formula  symmetry  case  functional  remark  electron effective mass [m₀]  experiment
scandium aluminate (ScAlO₃)  R32  +1.5% biaxial strain in the (11-20) plane  DFT (PBEsol)  -  1.66  -
baddeleyite-type TiO2  P21/c  -  DFT (PBE)  -  1.89  TiO2 (anatase, I41/amd): electron mass 1 m_e (smallest effective mass, slightly oxygen-deficient)
BaTiO₂S  P4/mmm  on the lattice of PbTiO2S  DFT (PBEsol)  -  0.38  -
ordered Hf₀.₂₅Ti₀.₇₅O₂  P2/m  -  DFT (PBE)  doubtful  0.92  -